Calculated properties

Task: estimate the DFT-r2SCAN result for tetragonal Sm2Al3O6N (P-421m).
Answer: formation energy -3.19 eV/atom

Q: What does DFT-r2SCAN give for MgSb2 (I4122)?
A: The formation energy is -0.26 eV/atom.

Task: estimate the DFT-HSE06 result for monoclinic SnGe7B24 (Cm).
Answer: formation energy 0.02 eV/atom

Task: estimate the r2SCAN+rVV10 result for tetragonal CdZnI4 (I41cd).
Answer: formation energy -0.67 eV/atom

In the lab, WSe2 (P63/mmc) shows a formation enthalpy of -185.3 kJ/mol (298 K).
Q: What does HSE06+D3 give for hexagonal WSe2 (P-6m2)?
A: The formation energy is -0.58 eV/atom.

As measured, SiO2 (α) has a formation enthalpy of -910.86 kJ/mol (298 K).
Task: estimate the DFT-r2SCAN result for monoclinic SiO2 (C2/m).
Answer: formation energy -2.71 eV/atom

Task: estimate the DFT-r2SCAN result for trigonal K2NiZn6 (P321).
Answer: formation energy -0.07 eV/atom

Task: estimate the r2SCAN+U result for rhombohedral NiTi(BO3)2 (R-3).
Answer: formation energy -2.58 eV/atom

Task: estimate the DFT-r2SCAN result for Co2Ni13 (P-1).
Answer: formation energy 0.00 eV/atom

Task: estimate the DFT-r2SCAN result for rhombohedral Sc4Ti3O12 (R3m).
Answer: formation energy -3.50 eV/atom

Q: What does rev-vdW-DF2 give for YAlC (Cmcm)?
A: The formation energy is -0.50 eV/atom.

Q: What does r2SCANh give for monoclinic In2TiMoO8 (P2)?
A: The formation energy is -2.30 eV/atom.

Q: What does HSE06+D3 give for Mg2TeBr2 (R3m)?
A: The formation energy is -1.37 eV/atom.

Task: estimate the r2SCAN+rVV10 result for rhombohedral MgBi2 (R-3m).
Answer: formation energy -0.07 eV/atom

Q: What does r2SCAN+U give for triclinic Ta2V4O9 (P-1)?
A: The formation energy is -2.63 eV/atom.

Task: estimate the DFT-r2SCAN result for monoclinic PdAs2 (C2/c).
Answer: formation energy -0.33 eV/atom